Calculated properties

Within r2SCAN, a Te(O) center in monoclinic HfO2 (O site type: 3 × Hf at mean 2.08 Å, spin polarization 0 μB at q = 0 and 1 μB at q = -1) (remark: such values missed their lab check) is found to have a relaxation energy (charge 0, from the geometry of charge -1) of 0.80 eV, a Huang Rhys factor (charge 0, from the geometry of charge -1) of 22, an effective phonon energy (charge 0, along the 0/-1 configuration coordinate) of 28 meV and an effective phonon energy (charge -1, along the 0/-1 configuration coordinate) of 23 meV.